DFT results

| Compound | Symmetry | System | Theory | Remark | Result | experimental value |
|---|---|---|---|---|---|---|
| Sr2Ni6Sn | C2/m, #12 | +1% uniaxial strain along [100], other dimensions held | PBEsol | - | DOS within ~0.2 eV of EF 0.896 states/eV per atom; E(ε) − E(0) 0.727 meV atom⁻¹; σ_uniaxial (tensile > 0) 1.268 GPa | - |
| Cr3Pt7 | C2/m, #12 | - | HSE06 | - | DOS within ~0.2 eV of EF 0.604 states/eV per atom; spin polarisation near the Fermi level 41.96 %; maximum spin magnetic moment on a single atom 3.500 μB | Cr1.2Pt2.8 (alloy, Cu3Au type, Pm-3m): ordered moment = 2.56 μB (for Cr, 300 K, assuming equal Cr moment on both sites, neutron diffraction plus magnetization) |
| Mo3Ir2Ni | P-6m2, #187 | - | WC | - | DOS within ~0.2 eV of EF 0.899 states/eV per atom | - |
| Y2Re2CSi2 | C2/m, #12 | - | PBEsol | - | DOS within ~0.2 eV of EF 0.543 states/eV per atom | - |
| Nb2CoIr | Pmn2_1, #31 | -4.5% biaxial strain in the (010) plane, other dimensions held | PBEsol | - | DOS within ~0.2 eV of EF 0.584 states/eV per atom; E(ε) − E(0) 125.5 meV atom⁻¹; mean in-plane stress (negative in compression) -32.57 GPa | - |
| TaNbPd | P4/nmm | -4.5% biaxial strain in the (001) plane | HSE06 | - | DOS within ~0.2 eV of EF 0.509 states/eV per atom | - |
| TiMo2SSe5 | P3m1, #156 | - | HSE06 | doubtful | DOS within ~0.2 eV of EF 0.254 states/eV per atom | - |
| A15 Cr3Si | - | +3% biaxial strain in the (001) plane, other dimensions held | AM05 | - | DOS within ~0.2 eV of EF 0.736 states/eV per atom; E(ε) − E(0) 37.23 meV atom⁻¹; mean in-plane stress (negative in compression) 17.05 GPa | - |
| Mo3Se4 | R-3m | on the lattice of Bi3Se4 | SOGGA | - | DOS within ~0.2 eV of EF 0.826 states/eV per atom | - |
| Sr2Ni3 | P-3m1 | - | MS-B86bl | - | DOS within ~0.2 eV of EF 0.840 states/eV per atom | - |
| CaRhCoP2 | I-4m2, #119 | at 16 GPa | r2SCAN | - | DOS within ~0.2 eV of EF 0.425 states/eV per atom; spin polarisation near the Fermi level 19.96 %; maximum spin magnetic moment on a single atom 0.760 μB | - |
| W2AgTe4 | P3m1 | on the lattice of Nb2AgTe4 | HSE06 | - | DOS within ~0.2 eV of EF 0.402 states/eV per atom | - |
| Sc2CoAs | Amm2, #38 | -1.2% biaxial strain in the (010) plane | mBEEF | - | DOS within ~0.2 eV of EF 0.721 states/eV per atom; average band velocity magnitude at EF 2.292 10⁵ m/s | - |
| TiSTe | Aem2, #39 | - | LDA | - | DOS within ~0.2 eV of EF 0.524 states/eV per atom | - |
| MoTaS4 | P-6m2, #187 | - | rMS-RPBEl | - | DOS within ~0.2 eV of EF 0.391 states/eV per atom | - |
| Ag5Au2 | I4/mmm, #139 | +2% biaxial strain in the (100) plane, other dimensions held | r2SCAN | doubtful: the k-mesh, or the interpolation on it, may be too coarse | DOS within ~0.2 eV of EF 0.233 states/eV per atom | - |
| Ti2InN MAX phase | - | - | r2SCAN-L | - | DOS within ~0.2 eV of EF 0.565 states/eV per atom | - |
| PtZrSe3Te | Pm, #6 | +0.75% uniaxial strain along [001] | r2SCAN+rVV10 | - | DOS within ~0.2 eV of EF 0.128 states/eV per atom; E(ε) − E(0) 0.335 meV atom⁻¹; σ_uniaxial (tensile > 0) 0.599 GPa | - |
| BaPb5 | P6/mmm, #191 | on the lattice of BaSn5 | LDA | doubtful | DOS within ~0.2 eV of EF 0.428 states/eV per atom | - |
| CuO | Cmce, #64 | started as Cmce | r2SCAN+rVV10 | - | DOS within ~0.2 eV of EF 0.643 states/eV per atom | - |
| InRhCo2C | P4/mmm, #123 | on the lattice of MgRhCo2C | PBEsol | - | DOS within ~0.2 eV of EF 0.463 states/eV per atom; maximum spin magnetic moment on a single atom 0.000 μB | - |
| Ga5As2Sb3 | R3m | - | r2SCAN+D3(BJ) | - | DOS within ~0.2 eV of EF 0.023 states/eV per atom | - |
| CdSiN2 | R-3m, #166 | on the lattice of CdCN2 | optPBE-vdW | - | DOS within ~0.2 eV of EF 0.162 states/eV per atom; average band velocity magnitude at EF 2.949 10⁵ m/s | - |
| NbV5 | P-3m1, #164 | -1% uniaxial strain along [0001] | HLE17 | - | DOS within ~0.2 eV of EF 1.893 states/eV per atom | - |
| Co2Cu3Ni3 | Pm, #6 | - | HSE06 | - | DOS within ~0.2 eV of EF 0.258 states/eV per atom; spin polarisation near the Fermi level -15.04 %; maximum spin magnetic moment on a single atom 1.960 μB | - |
| CrPt4Ni3 | I4/mmm, #139 | -3.6% uniaxial strain along [001], other dimensions held | HSE06 | - | DOS within ~0.2 eV of EF 0.379 states/eV per atom; spin polarisation near the Fermi level -42.93 %; maximum spin magnetic moment on a single atom 2.952 μB | - |
| InCu2Sn4 | R-3m, #166 | - | PBEsol | - | DOS within ~0.2 eV of EF 0.388 states/eV per atom | - |
| VMoS2Se2 | C2/m, #12 | - | rev-vdW-DF2 | - | DOS within ~0.2 eV of EF 0.510 states/eV per atom | - |
| PdAuAl2 | P-3m1, #164 | - | r2SCAN | - | DOS within ~0.2 eV of EF 0.441 states/eV per atom; average band velocity magnitude at EF 8.412 10⁵ m/s | - |
| PdCoPt4 | Pmmm, #47 | - | WC | - | DOS within ~0.2 eV of EF 1.396 states/eV per atom; spin polarisation near the Fermi level -19.46 %; maximum spin magnetic moment on a single atom 2.049 μB | - |
| La3In4Ge2 | C2/m, #12 | +3% biaxial strain in the (001) plane | PBEsol | - | DOS within ~0.2 eV of EF 0.456 states/eV per atom; E(ε) − E(0) 22.50 meV atom⁻¹; mean in-plane stress (negative in compression) 4.113 GPa | - |
| CeSi2 | I4_1/amd, #141 | - | PBEsol+SOC | - | DOS within ~0.2 eV of EF 1.698 states/eV per atom | - |